Simulation summary

formula; system; method; N(E) within ~0.4 eV of EF [states/eV per atom]
hexagonal Sb2Te; I_Te (6-fold site), 1 of 12 replaced; DFT-LDA; 0.345